DFT results

## ZnRhB4C16N16 (space group C2/m)
r2SCAN+rVV10 results
density: 1.85 g/cm³
energy above competing phases: 589 meV/atom
cohesive energy: 5.87 eV/atom

## CoGaGe (space group P21/m)
r2SCAN results
density: 7.68 g/cm³
energy above competing phases: 74 meV/atom
states at Fermi level: 0.59 per eV per atom